DFT results

orthorhombic ZrTaSiGe (Pmmm) | PET-OMAD-S (machine-learned potential) (remark: without LO-TO splitting) | ω_max(Γ) 352 cm^-1
monoclinic intermetallic IrCuAl (C2/m) | PET-MAD-S 1.6 (machine-learned potential) (remark: without LO-TO splitting) | ω_max(Γ) 349 cm^-1